## silanol-terminated SiO2(101) in the α-cristobalite structure, αOH = 4.9 OH/nm² (single silanols only), reaction O-Fe(iPr-amd)* + HCOOH → O-Fe(O2CH)* + HiPr-amd (co-reactant's ligand exchange; following O-H* + Fe(iPr-amd)2 → O-Fe(iPr-amd)* + HiPr-amd; the grafted Fe is bonded to one O and one OH of the surface; iPr-amd = N,N'-diisopropylacetamidinato), 1.63 nm² cell
r2SCAN+rVV10 results
length of the new Fe-O bond in the product: 2.10 Å